| formula | symmetry | system | method | remark | result |
|---|---|---|---|---|---|
| LiZnCdGaSe4 | I-4 | - | GGA-PBEsol | - | effective mass of electrons 0.14 m₀ |
| magnesium manganese boride (MgMn2B2) | I4/mmm | - | PBEsol+DMFT | - | largest persistent d-electron local moment in the paramagnet 0.679 μB; largest instantaneous d-shell magnetic moment 2.011 μB; effective mass enhancement 1.936 |
| carbon ditelluride | Ibam | initial structure: C2/c | rVV10 | - | energy difference ΔE with respect to the Ibam phase 3.290 meV/atom |
| Cd2Cu4S5Se | P3m1 | - | r²SCAN | - | ρ 4.946 g/cm³; average nearest-neighbor distance 2.326 angstrom; cell parameter a 3.803 angstrom; length of lattice vector c 19.25 angstrom; average distance from the Cu site to its 4 nearest neighbors 2.287 angstrom |
| FeCo3Ni3 intermetallic | I4mm | - | GGA-PBEsol | - | cell parameter a 2.447 angstrom; length of lattice vector c 24.51 angstrom; ρ 9.249 g/cm³; average nearest-neighbor distance 2.434 angstrom |
| magnesium zinc oxide (MgZnO2) | I-42d | -0.75% (001) biaxial strain | GGA-PBEsol | doubtful | hole effective mass mh* harmonically averaged over directions 0.882 m₀ |
| zirconium ruthenium germanide (Zr2RuGe2) | P4/mbm | -1% uniaxial strain parallel to [110] | GGA-PBEsol | - | calculated band-gap energy 0.00 eV |
| lead cadmium sulfide (PbCdS2) | P3m1 | at 1 gigapascals | DFT-LDA | - | calculated band-gap energy 0.99 eV |
| zirconium molybdenum tin sulfide (ZrMoSnS6) | P3m1 | - | r²SCAN+rVV10 | - | ρ 4.349 g/cm³; average nearest-neighbor distance 2.517 angstrom; cell parameter a 3.541 angstrom; length of lattice vector c 17.52 angstrom; average distance from the Mo site to its 6 nearest neighbors 2.474 angstrom |
| Cr3In intermetallic | Pm-3n | - | BEEF-vdW | doubtful: the cell is unstable against strain in DFT | bulk modulus B0 185 GPa |
| MnFePd2 intermetallic | I4/mmm | - | r²SCAN | not the ground state | magnetic moment per atom 2.04 Bohr magnetons per atom |
| AlYMg2 intermetallic | Fm-3m | - | HSE | - | volume 21.9 Å3/atom |
| lutetium tantalum selenide (LuTaSe4) | P2/c | shear strain of +5.4% between the [001] and [010] directions | HSE | - | calculated Eg (direct) 1.314 eV; hole effective mass mh* harmonically averaged over directions 0.355 m₀ |
| Li2CaGeSe4 | I-42m | - | GGA-PBEsol | - | E_form -1.07 eV/atom |
| Mg2PbHg9S6Te6 | Cm | - | MS-B86bl | doubtful: it includes the strain energy of another functional's geometry | E_form -0.23 eV/atom |
| Cs3TeO4F | I4/mcm | - | MVS | - | effective mass of electrons 0.69 m₀ |
| CuMoO4 | Cmcm | +2.4% uniaxial strain along [100] | HSE | - | maximum local spin moment 0.771 μB; elastic strain energy 4.098 meV/atom; applied uniaxial stress (σ > 0 for tension) 4.362 GPa |
| Ag7Zn3 intermetallic | C2/m | -2% (001) biaxial strain | r²SCAN | - | largest Ag–ligand distance in the first coordination shell 2.959 angstrom; strain perpendicular to the (001) plane 2.834 % |
| Al7Ni5 intermetallic | Pmm2 | - | r²SCAN | - | D(E) averaged from about 0.4 eV below to about 0.4 eV above EF 0.448 states/eV per atom |
| zirconium telluride (Zr7Te) | Fm-3m | - | BEEF-vdW | - | bulk modulus B0 95 GPa |
| zinc-blende cobalt mononitride | - | - | v2-sregTM | - | D(E) averaged from about 0.2 eV below to about 0.2 eV above EF 0.745 states/eV per atom; Fermi velocity averaged over the Fermi surface 4.809 10⁵ m/s |
| Co2PtPdNi4 | Pmm2 | - | r²SCAN | - | magnetic moment per atom 0.98 Bohr magnetons per atom |
| Ga5Al3AsSb7 | Pmm2 | - | AM05 | doubtful: the gap is so narrow that the bands may be inverted | effective mass of electrons 0.12 m₀ |
| yttrium manganese gallium germanide (Y2Mn2Ga2Ge) | C2/m | - | GGA-PBEsol | - | D(E) averaged from about 0.2 eV below to about 0.2 eV above EF 0.682 states/eV per atom |